Calculated properties

Calculations on the etch step (*O)2SiF2 + H2(g) → (*O)SiHF2 + *OH (H2 breaking the Si-O back bond; once the site has reacted with 1 HF) on α-cristobalite SiO2(101) at a single-silanol coverage of 4.9 groups/nm² (cell area 1.63 nm²) with RPBE//r²SCAN+rVV10 (remark: r2SCAN+rVV10 missed its lab check on barriers) yield an activation barrier (from the adsorbed state) of 2.47 eV, a transition-state energy (relative to the separated reactants) of 2.48 eV and a reverse barrier of 1.47 eV. With RPBE//r²SCAN+rVV10, we obtain for the etch step (*Si)2(*SiH)Si(OH) + HF(g) → (*Si)2SiF(OH) + *SiH2 (HF breaking the Si-Si dimer bond) on Si(100)-(2×1) with one OH and one H on each dimer, all OH on the same side of the dimer row (1.18 nm² supercell) (remark: r2SCAN+rVV10 missed its lab check on barriers; a higher saddle may lie on the way; a lower path may exist) an activation barrier (from the adsorbed state) of 1.92 eV, a transition-state energy (relative to the separated reactants) of 1.48 eV and a reverse barrier of 2.32 eV. With HSE06-D3(BJ)//r²SCAN+rVV10, we obtain for the reaction GeH4(g) → GeH3* + H* (dissociative adsorption) at the two atoms of one dimer (bare Si and bare Si) on clean Ge(001)-(2×1) with its surface layer replaced by Si (2.56 nm² supercell) (remark: r2SCAN+rVV10 missed its lab check on barriers) an activation barrier (from the adsorbed state) of 0.34 eV, a transition-state energy (relative to the separated reactants) of -0.21 eV, a reverse barrier of 2.24 eV and an overall barrier (largest rise from any state to a later one) of 0.34 eV.